DFT results

Compound & Space group & Theory & Remark & Result \\
\hline
ScCl3 & Pmmn & HSE06+BSE & - & binding energy E$_b$ of the lowest-energy direct exciton 1.342 eV; lowest optically allowed excitonic transition energy 3.359 eV; E$_{onset}$ (α = 10 μm⁻¹) 3.252 eV; reflectance at 589 nm 11.44 %; index of refraction n for 589 nm light 2.022 \\
As1 Cd6 K3 P5 Rb3 & P31m, #157 & r2SCAN+D4 & doubtful: it includes the strain energy of another functional's geometry & E$_f$ -0.44 eV atom⁻¹ \\